{"formula": "methylated amorphous SiO2 (a model of SiOCH), with 2.8 Si-CH3 and 1.4 OH per nm²", "case": "tris(dimethylamino)(methyl)silane adsorbed, 1.45 nm² cell, gas at 10 Pa", "xc": "transition-state theory on r2SCAN+rVV10", "remark": "not checked against measurements; one patch of a glass that a learned potential made; the slab may have a lower form", "log10 of the fractional coverage of physisorbed or chemisorbed intact molecules in equilibrium with the gas at 250 °C, not counting reactions": -6.5}